First-principles data

At the r2SCAN+rVV10//rev-vdW-DF2 level, the reaction SiH4* → SiH3* + H* on Si-terminated MnP-type RhSi(011) (axes b < a < c) precovered with 4.4 PF3 per nm² (1.58 nm² cell) (remark: the same calculation in rev-vdW-DF2 missed its lab check on clean surfaces' barriers; an adsorbed state may be short-lived; it may split as it lands; no saddle was found on the path; the top lies below the separated reactants or products) shows an E_max(proposed path) − E(adsorbed reactant) of -0.11 eV. At the harmonic transition-state theory on optB88-vdW//rev-vdW-DF2 level, the elementary step Ru(C6H6)* → C6H6* + Ru* on an Al-terminated RuAl(100) slab carrying 9.3 preadsorbed Al per nm² (1.07 nm² cell) (remark: the same calculation in rev-vdW-DF2 missed its lab check on clean surfaces' barriers; only an estimate, as no saddle converged) shows a lg(k_fwd/s⁻¹) at 200 °C of 4.0, a lg(k_fwd/s⁻¹) at 300 °C of 5.7, a lg(k_fwd/s⁻¹) at 400 °C of 6.9 and a log₁₀(k_−1/s⁻¹), reverse step, per site with θ = 1 for each reacting adsorbate, T = 300 °C of 9.5. At the HSE06 + one-dimensional multiphonon theory level, the F_O defect in bixbyite yttrium sesquioxide (net spin 1 μB at charge 0 and 0 μB at charge -1, in a metastable form at charge -1) (remark: a lower electronic state was found; such values missed their lab check badly, and real capture can be far faster) shows a direct NMP electron capture cross section, 300 K, charge state 0 of 5.7e-16 cm², a direct NMP electron capture cross section, 150 K, charge state 0 of 6.7e-17 cm², a direct NMP electron capture cross section, 450 K, charge state 0 of 1.6e-15 cm², an electron capture coefficient C_n at room temperature by direct multiphonon capture, initial charge state 0 of 9.2e-09 cm³/s and an E_σ for electron capture near 300 K, initial charge state q = 0 of 0.08 eV. At the r2SCAN level, a Si vacancy near the interface of nitrided SiO2 on the polar faces of 4H-SiC (3.2 Å into the 4H-SiC from interface 1, the Si face, (0001), of 4H-SiC against nitrided SiO2, at a site bonded to 4 C) (remark: one site in one model; a metastable level in HSE06; the same calculation in HSE06 missed its lab check) shows a position of the -1/-2 charge transition level relative to the valence-band maximum of 4H-SiC of 1.71 eV. According to harmonic transition-state theory on rev-vdW-DF2, the splitting of surface-bound SiHBr3 into surface-bound SiBr3 and one hydrogen adatom on the molybdenum/silicon-terminated (110) face of tetragonal MoSi2 (remark: this method missed its lab check on barriers; it probably has a faster way to split; the saddle is mainly another motion than the bond's breaking) has a lg(k_fwd/s⁻¹) at 200 °C of 9.6, a lg(k_fwd/s⁻¹) at 300 °C of 10.1, a lg(k_fwd/s⁻¹) at 400 °C of 10.4, a log₁₀(k_−1/s⁻¹), reverse step, per site with θ = 1 for each reacting adsorbate, T = 300 °C of 8.7 and a log₁₀ of the surface reaction probability per collision from the gas phase at 300 °C of 0.0. According to rev-vdW-DF2, NiO(iPr-dad) adsorbed on Ni(111) (iPr-dad: 1,4-diisopropyl-1,4-diazabutadiene) has a minimum Ni(ads)-Ni(surf) bond distance of 2.33 Å, a shortest N-Ni distance (adsorbate N, surface Ni) of 1.91 Å, a shortest C-Ni distance (adsorbate C, surface Ni) of 2.01 Å, a shortest O-Ni distance (adsorbate O, surface Ni) of 1.88 Å, a longest C–C bond in the adsorbed species of 1.53 Å and a Ni-N bond length of the adsorbed species of 1.91 Å. According to PBEsol ΔSCF on r2SCAN+rVV10 geometries, a surface Ti atom (bonded to 5 O, and to F of the adsorbate; 0.8 Å below the adsorbate-free surface's top heavy atom) beside reacted SiF4 (split into F3Si (on O and Ti) and F (on Ti)) on bare anatase TiO2(101) (coverage 0.86 per nm²) (remark: its lab check passed, but had no case like this; other products may be lower; less sure for a transition metal in a compound) has a binding energy offset of the titanium 2p3/2 photoemission peak from the substrate's own peak of -0.06 eV. According to HISS, a Ge dangling bond back-bonded to three Ge atoms near the GeO2/Ge(001) interface (1.5 Å into the Ge from interface 2, total charge 0, reaction: Ge-H + HF → Ge-F + H2) (remark: one path at one site in one model; not checked against measurements) has a reverse activation energy of 1.80 eV. At the DD-PBE0 on HSE06 geometries level, Li on Zn's site next to W on In's site in InGaZnO4 [P2/m] (Ga and Zn ordered in rows, charge +1, spin 1/2, on the In site with 6 O at a mean 2.19 Å, about C1 symmetry, nucleus: Zn with 4 O at 1.94 to 2.06 Å, 3.51 Å from the atom with the most spin) (remark: sensitive to the k-mesh) shows a quadrupole coupling constant of ⁶⁷Zn of 11.2 MHz and a N↑ − N↓ in the atom's Voronoi cell of 0.002 electrons. At the PBE0-D3(BJ)/SMD//B3LYP-D4 level, the scission by HF(aq) with H3PO4(aq) of the Si–N bond in the Si(OH)2F-NHSiH3 cluster model of SiN_x (3 further explicit waters, etchant at 1 mol/L, its parts already together, associative path) (remark: this method missed its lab check; the change with temperature is unreliable; ωB97M-V's Si-N barriers are far below those from measured etch rates) shows a lg(k/s⁻¹) per bond from Eyring theory at 80 °C and c(preassociated etchant) = 1 mol/L of 3.8 and a lg(k/s⁻¹) per bond from Eyring theory at 160 °C and c(preassociated etchant) = 1 mol/L of 3.3. According to RPBE, Cl diffusion along the Σ11 (113)[1-10] symmetric tilt grain boundary in fcc Cu (remark: the same calculation in r2SCAN missed its lab check) has an E_segr vs the solute in its ground-state site in bulk Cu (<0 = bound) of -0.42 eV. At the r2SCAN with semicore states level, an In atom (bonded to 6 O at 2.09 to 2.43 Å) in amorphous phase of In-Ga-Zn-O with 3:2:1 cation stoichiometry (defect-free, quenched sample 5) (remark: such values missed their lab check, which had only other elements; a learned potential made the glass) shows a ¹¹⁵In NQCC (C_Q) of 225 MHz. According to r2SCAN, a Zn atom (bonded to 4 O; 3.29 Å from the defect) at an O vacancy (charge +2; the missing O was bonded to 4 In; nearest metals In at 2.2 Å, In at 2.4 Å, In at 2.5 Å, In at 2.8 Å and Zn at 3.3 Å) in amorphous phase of In-Ga-Zn-O with 3:1:1 cation stoichiometry (remark: not checked against measurements; a learned potential made the glass; includes a lasting rearrangement of the glass; without the cell's charged background, about 0.2 eV higher per unit of positive charge; with the core hole its sign may differ) has an initial-state zinc 1s core-electron binding energy minus its mean value in the film without defects of -0.51 eV and an initial-state Zn 1s core-level shift (CLS) from the same atom's binding energy in the pristine structure of -0.06 eV. According to r2SCAN+rVV10 + spin-orbit coupling, Si on Sn's site in free-standing monolayer SnS (puckered) (remark: the same atoms are lower as another defect; such values missed their lab check) has a charge-state transition level (2+/+) referenced to the VBM of -0.20 eV, a charge-state transition level (2+/+) under the CBM of 1.99 eV, an ε(+2/+1) − E_vac of -5.17 eV, a charge-state transition level (+/0) referenced to the VBM of 0.40 eV, a charge-state transition level (+/0) under the CBM of 1.39 eV and an ε(+1/0) − E_vac of -4.56 eV. According to transition-state theory on rev-vdW-DF2, an isolated Na adatom on clean β-Mo2N(001) (remark: the same calculation in r2SCAN+rVV10 missed its lab check on barriers; only a scale, as the barrier is under 3 kT) has a hopping rate per path in the easiest direction at 250 °C of 1.2e+11 s⁻¹ and a hopping rate per path in the easiest direction at 400 °C of 2.3e+11 s⁻¹. According to HSE06 on r2SCAN geometries, rutile GeO2 (P42/mnm) with Hf on 6.25% of the Ge sites (2.2×10²¹ cm⁻³) (periodic array of neutral dopants, at the undoped r2SCAN lattice, no spin-orbit coupling) (remark: this method missed its lab check) has a computed doping-induced change in the separation of the host-like conduction and valence band edges of 0.312 eV. At the DD-RSH-CAM level, the Rh_Zr defect in ordered Hf0.5Zr0.5O2 [P-1] (an ordered alloy) (remark: this charge state isn't settled) shows a r_min(Rh–O), charge state q = -3 of 2.00 Å, a Rh dopant offset from the lattice site at q = -3 of 0.89 Å, a r_min(Rh–O), charge state q = -5 of 1.94 Å and a Rh dopant offset from the lattice site at q = -5 of 1.34 Å. At the r2SCAN level, Se substituting for N at a c-type threading screw dislocation (TSD) in AlN (aluminium nitride) [P63mc] (Burgers vector [0001], line along [0001], lowest core structure found, one defect per 10.0 Å of line) (remark: this method missed its lab check in Si) shows an E_b to the dislocation (E_b > 0 attractive), E_F − E_VBM = 1.18 eV of 4.15 eV and an E_b to the dislocation (E_b > 0 attractive), E_F − E_VBM = 3.33 eV of 4.19 eV. At the LDA on r2SCAN+rVV10 geometries level, B dopant on the Ga sublattice at the (11-20)-plane 180° domain wall in wurtzite GaN (the armchair inversion boundary, charge 0, one defect per 114 Å² of wall) (remark: not checked against measurements) shows an E_bind (defect–wall, positive when attractive) of 0.244 eV and an absolute energy difference between the two domains of 0.000 eV. At the LAK ΔSCF on r2SCAN geometries level, an added F atom (bonded to 2 Hf at 2.13 Å and 1 Pt at 2.24 Å; 1.9 Å into the monoclinic HfO2(010) from the electrode's outer plane) at interstitial F (1.9 Å into the monoclinic HfO2(010) from the electrode's outer plane) in a stack of monoclinic HfO2(010) between platinum(111) electrodes (remark: atoms' shifts narrowly missed their lab check; one small model of the interface; the oxide's binding energies are probably too high) shows a F 1s XPS peak position in binding energy (E_F = 0, calibrated to one measured peak) of 684.91 eV. According to optB88-vdW//rev-vdW-DF2, Ir(EtCp)(chd) adsorbed on Ir(211) precovered with 5.5 H per nm² (1.82 nm² cell, chd: 1,3-cyclohexadiene) (remark: the same calculation in rev-vdW-DF2 missed its lab check on clean surfaces; an adsorbate's ring lies on the surface, and has nearly left its metal) has an adsorption energy (negative values indicate binding) of -3.42 eV and a change in E_ads with respect to the pristine surface (positive = less strongly bound) of 1.42 eV. At the PBE0-D3(BJ)/SMD//B3LYP-D4 with no outer waters level, the aqueous complexation reaction Hg(CH3N5)(OH)(H2O)2⁺ + CH2N5⁻ = Hg(CH2N5)2(H2O)2⁰ + H2O (ligand, in any protonation state: 5-aminotetrazolate) (remark: the same calculation in ωB97M-V/SMD missed its lab check; the method's mean absolute error on like measurements is 10.0 log units) shows a log stability constant (log₁₀ K) at 25 °C of 10.2. According to harmonic transition-state theory on r2SCAN+rVV10//rev-vdW-DF2, the reaction SiH3N(CH3)2* → N(CH3)2* + SiH3* on Si-terminated PtSi(011) (axes b < a < c) precovered with 6.3 Cl per nm² (1.58 nm² cell) (remark: the same calculation in rev-vdW-DF2 missed its lab check on clean surfaces' barriers; the surface itself rearranges; may be too fast, as any rise to the separated fragments isn't counted) has a lg(k_fwd/s⁻¹) at 200 °C of -3.1, a lg(k_fwd/s⁻¹) at 300 °C of -0.8, a lg(k_fwd/s⁻¹) at 400 °C of 0.8 and a log10 γ (reaction probability per gas-phase collision with the surface, no blocking by the layer, 300 °C) of -14.4. At the LDA level, Hf0.5Zr0.5O2 with the monoclinic P21/c structure and 12.5% cationic substitution by Ti (clamped to the polar phase's (111) plane at -2% biaxial strain, in its own lowest orientation, one quasi-random Hf14Zr14Ti4O64 cell) (remark: not checked against measurements; the monoclinic phase is strongly distorted) shows a min(a_pc, b_pc, c_pc) of 4.969 Å, a length of the middle pseudocubic axis of 5.072 Å and a long-axis lattice parameter of the pseudocubic cell of 5.272 Å.